tetragonal TlBrF4 (I4/mcm, no. 140) by r2SCAN+rVV10 → formation energy -1.4 eV atom⁻¹
monoclinic Pb2O(IO3)2 (Pc, no. 7) by r2SCAN+rVV10 → formation energy -0.7 eV atom⁻¹
hexagonal NdIrPt2Be2 (P6/mmm, no. 191) by r2SCAN+rVV10 → formation energy -0.9 eV atom⁻¹
orthorhombic Dy3Hg3Sn2 (Cmcm, no. 63) by DFT-r2SCAN → formation energy -0.6 eV atom⁻¹